formula  symmetry  case  functional  remark  result  observed
single Li atom on S-deficient freestanding monolayer 1T-PtS2, one S atom removed from the top surface  -  at the transition state for passing through  r²SCAN+rVV10  -  energy penalty for distorting the sheet 1.04 eV  -
diamond cubic Si  Fd-3m  Tl on Si's site, in its lowest form at each charge  r2SCAN meta-GGA  -  (0/-1) thermodynamic transition level above the valence band edge 0.08 eV; pressure dependence of the (0/-1) level above E_V, d(E_T − E_V)/dP -3 meV/GPa; linear pressure coefficient of E_CBM − ε(0/-1) -15 meV/GPa  Si (Fd-3m): defect level above the valence band = 0.26 eV (for Tl, 300 K, acceptor)
a-InGaZnO4 at a low density of 4.75 g/cm³  -  Ga atom (bonded to 5 O; to 4 O without the defect; 2.75 Å from the defect) at an O vacancy (charge +2; the missing O was bonded to 1 In and 2 Ga; nearest metals In at 2.0 Å, Ga at 2.7 Å, Ga at 3.0 Å, Ga at 3.2 Å and Ga at 3.7 Å)  HSE06 on r²SCAN geometries  such values missed their lab check; a learned potential made the glass; includes a lasting rearrangement of the glass  quadrupole interaction constant C_Q of the ⁷¹Ga nucleus -15.6 MHz  -
C adatom layer on HfN(100) terminated by both Hf and N atoms  -  1.03 nm² cell  rev-vdW-DF2  the program warned about an electronic state  Φ at 1.0 adsorbates per nm² 3.18 eV; mean Bader partial charge summed over each adsorbate, at 1.0 adsorbates per square nanometer -0.72 e; Φ at 3.9 adsorbates per nm² 4.51 eV; mean Bader partial charge summed over each adsorbate, at 3.9 adsorbates per square nanometer -0.80 e; Φ at 5.8 adsorbates per nm² 5.30 eV; mean Bader partial charge summed over each adsorbate, at 5.8 adsorbates per square nanometer -0.80 e  -
quartz (silicon dioxide)  P3221  Sn incorporated on the Si sublattice neighboring interstitial H, charge 0, spin 1/2, about C1 symmetry  r²SCAN on HSE06 geometries  -  spin population summed over all H atoms 0.00 electrons; spin population summed over all O atoms 0.51 electrons; spin population summed over all Si atoms 0.01 electrons; spin population summed over all Sn atoms 0.48 electrons  -
OH-covered monoclinic HfO2(-111) (2.3 terminal OH nm⁻², 2.3 bridging OH nm⁻²)  -  band of the bend of OH bonded to two Hf (mixed with the Hf-O stretch of OH bonded to two Hf; the 5th highest in wavenumber of 5 such; one mode per cell) at the reacting site after the step O-HfCl3* + H2O → O-HfCl2(OH)* + HCl (earlier: HfCl4 binds at O-H and loses Cl as HCl), 1.3 nm² cell  rev-vdW-DF2  such values missed their lab check in r2SCAN+rVV10; the product may have lower forms  harmonic frequency 473 cm-1  -
clean Cu(111)  -  reaction AcOH → C2H3O2* + H* (by C-H scission; AcOH = acetic acid), 0.88 nm² cell, gas at 10 Pa  transition-state theory on rev-vdW-DF2//r²SCAN+rVV10  this method missed its lab check on sticking probabilities; with estimated vibrations  log10[k(250 °C)/s⁻¹] for the adsorbed precursor state reacting 1.4  -
corundum (aluminium oxide)  -  Ca incorporated on the Al sublattice, in its lowest form at each charge  HSE06 hybrid DFT  the supercell may bias an open shell's anisotropy; not checked against measurements  lowest eigenvalue of the elastic dipole tensor in charge state 0 (positive for lattice expansion) 17.7 eV; second-largest principal component of the elastic dipole tensor for charge state 0 (positive if the defect expands the lattice) 19.5 eV; elastic dipole tensor, max. principal value (q = 0, > 0 for expansion) 24.8 eV  -
H-transfer step from adsorbed CH3N(C)CH2 to the Rh(111) surface, CH3N(C)CH2* → CH3N(C)CH* + H*  -  -  optB88-vdW//rev-vdW-DF2  the same calculation in rev-vdW-DF2 missed its lab check  E_TS − E_IS, with the adsorbed reactant as initial state 0.87 eV  -
[Ce(OH)2(H2O)5]⁺ cation in water  -  distorted capped trigonal prismatic, doublet  B3LYP-D4/C-PCM with no outer waters  -  shortest cerium–hydroxide bond length 2.259 Å; greatest cerium–oxygen distance to coordinated OH⁻ 2.269 Å; d_min(Ce–OH2) 2.616 Å; max. cerium–water bond length r(Ce–O_w) 2.708 Å  -
gas-phase reaction Se(OiPr)2 + NH3 → Se(NH2)(OiPr) + iPrOH  -  -  ωB97M(2)//ωB97M-V  not checked against measurements; the barrier from the reactants' complex may be much higher  single-step enthalpy barrier at 298 K from separated reactants 144.1 kJ mol⁻¹  -
one F atom replacing one O atom in amorphous In-Zn oxide (In:Zn atomic ratio 1:2)  -  at an O site originally bonded to Zn at 1.86 Å, Zn at 1.90 Å, Zn at 1.90 Å, Fermi level at the conduction band minimum, against ½F2 and ½O2  DD-PBE0  a learned potential made the glass; not checked against measurements; one site in one model  formation energy of the defect in the +1 charge state -1.07 eV; formation energy of the defect in the -1 charge state 0.73 eV  -